Calculated properties

When an O atom (bonded to 3 In and 1 Ga at 1.89 to 2.34 Å) in amorphous mixed oxide of indium, gallium and zinc in the atomic proportions 4:1:1 (defect-free quenched configuration #6) is calculated with HSE06 on r²SCAN geometries (remark: such values missed their lab check; a learned potential made the glass), the C_Q(¹⁷O) is -2.42 MHz.

We ran HISS on O interstitial in amorphous In-Ga-Zn-O (In:Ga:Zn = 2:1:1) (site where the defect resides as a peroxide in charge state 0, first O coordinated by In (2.25, 2.34 Å), second O by In (2.23, 2.29, 2.30 Å), Fermi level at the conduction band minimum, relative to ½O2) (remark: a learned potential made the glass; not checked against measurements, and a related check on crystals missed; one site in one model; includes a lasting rearrangement of the glass) and found that its formation energy of the defect in the -2 charge state is -1.66 eV.

We ran RPBE on r²SCAN+rVV10 geometries on an orthorhombic (Pca2_1) Hf0.5Zr0.5O2(111) ferroelectric capacitor with Ru(0001) electrodes at zero bias (6 cation planes thick, ordered alloy, hcp Ru strained to fit the film, abrupt single-domain model, polarization counted from cubic fluorite, with Hf in place of all the outermost cations at its top interface, polarized away from the top interface) (remark: not checked against measurements) and found that its Ez in the film (+z along the out-of-plane polarization) is 1.8 MV/cm.

We ran r²SCAN with HSE06 band edges on a niobium substitutional on copper (Nb(Cu)) in cuprite Cu2O (remark: a further charge may be stable) and found that its highest thermodynamically stable charge state is 0.00 e.

We ran rev-vdW-DF2 on single-layer PtSe2 stacked on polar single-layer In2Te3 with the α-In2Se3 structure (commensurate 2×2/√3×√3 heterobilayer, twist angle 30°, strain applied to the polar layer, whose dipole points away from PtSe2 on its 6-fold coordinated face) (remark: not checked against measurements) and found that its VBM relative to the vacuum level above is -5.676 eV and its conduction band edge Ec relative to the vacuum level on the upper side is -5.121 eV.

We ran RPBE on a single Sn adatom at a close-packed step of fcc Co(100) (remark: the same calculation in r2SCAN+rVV10 missed its lab check on metal adatoms) and found that its adatom adsorption energy at the lower step edge, referenced to the isolated atom (negative if bound) is -4.058 eV.

We ran r²SCAN on r²SCAN+rVV10 geometries on La in place of Hf at the 180° domain wall on (010) in polar orthorhombic (Pca21) HfO2 (with the tetragonal pattern kept and the polar layers in register, at +1% biaxial strain across the polar axis, charge -1, defect at (0, 0, 0) of the non-polar parent's cell, one defect per 53 Å² of wall, wall moving with oxygen staying in its cation tetrahedron) (remark: not checked against measurements; uncorrected for its images' field, which can attract the wall) and found that its easier-direction activation barrier for a domain-wall step across the defect is 0.292 eV, its Ea for the wall step through the defect, harder direction is 0.398 eV, its maximum cumulative energy rise as the domain wall passes the defect, easier direction is 0.544 eV and its Ea for domain-wall motion past the defect (overall, hard direction) is 0.545 eV.

We ran HSE06 on a platinum substitutional on aluminum (Pt(Al)) in ordered Ga0.5Al0.5Sb [P-4m2] (chemically ordered alloy) (remark: a charge may not be stable) and found that its highest thermodynamically stable charge state is 1 e and its lowest stable charge state is -2 e.

When Re diffusion in the Σ9 symmetric tilt grain boundary of fcc Ir with (221) boundary plane and [1-10] tilt axis is calculated with RPBE (remark: the same calculation in r2SCAN missed its lab check; not relaxed in its magnetic state), the minimum activation energy over directions, referenced to bulk diffusion is -1.54 eV and the difference between grain-boundary and bulk activation energies plus segregation energy (lowest-barrier direction) is -1.67 eV.

We ran transition-state theory on HSE06-D3(BJ)//r²SCAN+rVV10 on the reaction N-H* + WF6 → N-WF5* + HF (first ligand exchange) on NH2-terminated α-cristobalite SiO2(101) (4.9 groups per nm²) (in-plane supercell area of 1.63 nm²) (remark: r2SCAN+rVV10 missed its lab check on barriers; the products lie above the transition state; the surface is metastable, as it has a lower form) and found that its log10(kf/s⁻¹) at 300 °C starting from the adsorbed pre-reaction complex is 6.7 and its log10(kf/s⁻¹) at 400 °C starting from the adsorbed pre-reaction complex is 7.6.

We ran rev-vdW-DF2 on r²SCAN+rVV10 geometries on one H2O molecule in GeSe2 glass (remark: not checked against measurements; a learned potential made the glass; in some cells a lower path may be missing, or the top is approximate, as no saddle converged, or one of the path's saddles is unconfirmed, so the barrier may be too low) and found that its median permeation barrier over 5 cells (highest point on the lowest-barrier path through the glass, relative to the free gas) is 0.05 eV and its energy barrier for diffusion along the easiest path through the glass (highest point minus lowest-energy site, median of 5 supercells) is 0.52 eV.

When cleavage on the (001) plane of Ni2Si [Pnma] (Co2Si-type structure, axes b < a < c, cut between atomic planes 0.63 Å apart, with Ni outermost on both sides) is calculated with r²SCAN+rVV10 on r²SCAN geometries (remark: not checked against measurements), the relaxed cleavage energy (sum over both faces, 1×1 cell) is 5.12 J m⁻², the ideal work of separation W_sep to create two unrelaxed surfaces is 5.39 J m⁻² and the rigid-block cohesive strength estimated at the separation of maximum traction in r2SCAN is 32.8 GPa.

When an additional C atom in a-TiN (one cell, rate-limiting saddle of the minimum-barrier percolation path, N at 1.44 Å, Ti at 2.00, 2.08, 2.24, 2.26 and 2.35 Å, without ZPE correction) is calculated with RPBE on rescaled r²SCAN geometries (remark: not checked against measurements; a site's energy may be too low, if the glass itself settled; a most stable site has a host atom moved to another place, and a lower one may have been missed; for H in metallic glasses such barriers are mostly above the measured ones; a learned potential made the glass), the diffusion energy barrier is 3.32 eV.

We ran DD-PBE0 on HSE06 geometries on a titanium substitutional on hafnium adjacent to a zirconium substitutional on hafnium (Ti(Hf)–Zr(Hf)) in monoclinic HfO2 [P21/c] (charge +1, spin 1/2, about C1 symmetry, nucleus: Ti with 7 O at 1.88 to 2.24 Å, part of the defect, 2.06 Å from the atom with the most spin) (remark: transition-metal guests' couplings missed their lab check; much of the isotropic part may be the PAW potential's error; the orbital term is left out, and may be large) and found that its isotropic hyperfine parameter a for ⁴⁷Ti is 3.17 MHz.

When an O atom (bonded to 3 Ga; to 2 Ga without the defect; 2.58 Å from the defect) at an O vacancy holding two H (charge 0; as two H on metals; the missing O was bonded to 3 Ga; nearest metals Ga at 1.7 Å, Ga at 1.9 Å, Ga at 2.0 Å, Ga at 3.2 Å and Zn at 3.2 Å) in amorphous Ga-Zn oxide (Ga:Zn = 5:1) is calculated with r²SCAN (remark: not checked against measurements; a learned potential made the glass; includes a lasting rearrangement of the glass; with the core hole its sign may differ), the initial-state ΔBE(O 1s) vs. the O mean in the defect-free film is -0.21 eV and the O 1s binding energy shift in the initial-state approximation, relative to the same atom without the defect is 0.38 eV.

When gold diffusing by the vacancy mechanism in WC [P-6m2] (C sublattice, paired with V_C, rich limits at the elemental references or the onset of spontaneous vacancy formation, other compounds not considered) is calculated with PBEsol on r²SCAN geometries (remark: the same calculation in r2SCAN missed its lab check; an upper bound; diffusion in real samples may be far faster), the activation energy for diffusion including vacancy formation in the tungsten-rich limit is 5.18 eV and the activation energy for diffusion including vacancy formation in the carbon-rich limit is 5.67 eV.

We ran LAK on r²SCAN geometries on a Ga atom (bonded to 4 O; 2.62 Å from the defect) at an O vacancy with one H 2.1 Å away (charge -1; as H on metal; the missing O was bonded to 3 In; the metals nearest to the vacant site are In at 1.8 Å, In at 2.1 Å, In at 2.5 Å, In at 3.7 Å and In at 3.7 Å) in amorphous mixed oxide of indium, gallium and zinc in the atomic proportions 3:1:2 (remark: such values missed their lab check; a learned potential made the glass; the structure isn't a minimum in HSE06; it may ionize in a larger cell; metals trap two of the electrons, and in HSE06 such forms are almost never as stable as charge +1; the sign means little, as η is near 1) and found that its ⁷¹Ga NMR quadrupolar coupling parameter C_Q is -13.9 MHz.

We ran PBE0-D3(BJ)//ωB97X-D3(BJ) on the precursor complex in the gas-phase ligand metathesis of NbHF4 with AlH3 giving NbH2F3 and AlH2F (singlet state) (remark: not checked against measurements) and found that its enthalpy change from the free reactants at 298 K is -101.6 kJ/mol.

When cleavage on the (10-11) plane of MoP [P-6m2] (WC-type structure, cut between atomic planes 1.75 Å apart, with Mo outermost on one side and P on the other) is calculated with r²SCAN (remark: r2SCAN probably overstates the clean faces' magnetism), the normal traction Tn at rigid opening δ = 1.05 Å is 23.7 GPa, the normal traction Tn at rigid opening δ = 1.4 Å is 14.2 GPa, the normal traction Tn at rigid opening δ = 1.9 Å is 6.43 GPa, the normal traction Tn at rigid opening δ = 2.6 Å is 2.39 GPa and the normal traction Tn at rigid opening δ = 3.6 Å is 0.65 GPa.

We ran rev-vdW-DF2 on CoH(PF3)4 adsorbed on Co/Si-terminated CoSi(100) precovered with 10.2 H per nm² (1.56 nm² cell) and found that its total net Bader charge summed over the adsorbate atoms is -0.09 e, its ΔWF on adsorption is 0.00 eV and its highest unscaled harmonic adsorbate frequency ω_max is 1898 cm-1.

We ran r²SCAN+rVV10 on a lone Cr adatom on stepped Al(111) at the B step (triangular microfacet) (remark: the adatom is metastable, as it's lower once it enters or rearranges the surface) and found that its nearest-neighbour distance to Al at the foot of the step is 2.60 Å and its absolute value of the Hirshfeld magnetic moment at the step's foot is 4.23 Bohr magnetons.

We ran r²SCAN on C on Si's site next to Mg on Si's site in 4H-SiC [P63mc] (4H polytype, charge +1, Cs symmetry, local vibrational mode: the 3rd highest of 4, mostly of atoms other than the defect's C, in a phonon gap) (remark: the ground state's spin is unsure) and found that its fraction of the mode's kinetic energy on one C atom 1.56 Å from the defect C (larger fraction of 2 such atoms) is 0.38, its kinetic energy distribution (KED) fraction of the mode for C at 1.56 Å from the defect C (lower-share atom of 2) is 0.37 and its KE(defect C)/KE(mode) is 0.02.

When Tc on Ga's site in β-Ga2O3 [C2/m] (charge +3, spin 1/2, on the Ga site with 4 O at a mean 1.84 Å, about Cs symmetry, nucleus: O with 1 Tc at 1.73 Å and 2 Ga at 2.19 to 2.20 Å, 1.73 Å from the atom with the most spin) is calculated with HSE06, the smallest-magnitude principal value of the ¹⁷O hyperfine tensor is 8.43 MHz, the principal component of A(¹⁷O) with the second-largest magnitude is 8.80 MHz, the ¹⁷O principal hyperfine coupling constant (largest in magnitude) is -40.1 MHz and the core-polarization contribution to the ¹⁷O isotropic hyperfine coupling constant is 9.90 MHz.

We ran ωB97M-V//ωB97X-D3(BJ) on the reactant complex of the gas-phase oxidative addition Ru(acac)2(CO) + CH3OH → RuH(CH3O)(acac)2(CO) (singlet; acac: acetylacetonate) (remark: not checked against measurements) and found that its enthalpy change from the free reactants at 298 K is -89.7 kJ/mol.